Calculated properties

Hf2CTe (R3m) | r2SCAN | mass density: 11.76 g cm⁻³ | average nearest-neighbor distance: 2.473 Å | a: 3.504 Å | c-axis lattice parameter: 19.78 Å | mean nearest-neighbour (NN) distance of tellurium for a coordination number of 6: 2.941 Å
monoclinic Cu4PtNiLa2 (Pc, no. 7), (2+2) SL | r2SCAN | formation energy: -0.37 eV per atom
Nb2Pd3Pt3 (Pmmm), 1 + 1 superlattice | PBEsol | atomic volume: 15.2 A^3/atom
tetragonal HfZr2GeO8 (I-4, no. 82), (1+1) SL | r2SCAN | atomic volume: 10.9 A^3/atom
monoclinic Cu2ScLaCa2Se6 (Pm, no. 6), (1+1) SL | HSE06 | mean nearest-neighbour (NN) distance of scandium for a coordination number of 6: 2.759 Å | mean nearest-neighbour (NN) distance of lanthanum for a coordination number of 6: 2.956 Å
tetragonal Ni2ZrHfSi4 (P4mm, no. 99) | HSE06 | atomic volume: 14.9 A^3/atom
monoclinic ZrHfGe2 (P2_1/m, no. 11), (4+4) SL | r2SCAN | average DOS within approximately ±0.4 eV of the Fermi level: 0.276 states/eV per atom
tetragonal FeCoYGe2 (I-4m2, no. 119) | r2SCAN | atomic volume: 15.6 A^3/atom
GeP, nanosheet, parallel bilayer, P-on-P stacking | HSE06+D3 | computed smallest direct gap: 2.741 eV | interlayer binding energy E_b of the two sheets: 0.139 J/m2
tetragonal W4TiHfN2 (P4mm, no. 99), (1+1) SL | MACE-MPA-0 (machine-learned potential) | Debye temperature (elastic): 389.7 K
LaCoGa2Bi (P4/mmm) | HSE06 | atomic volume: 22.5 A^3/atom
tetragonal Si2SnGe (P-4m2, no. 115), (2+2) SL | r2SCAN | Debye temperature (elastic): 393.2 K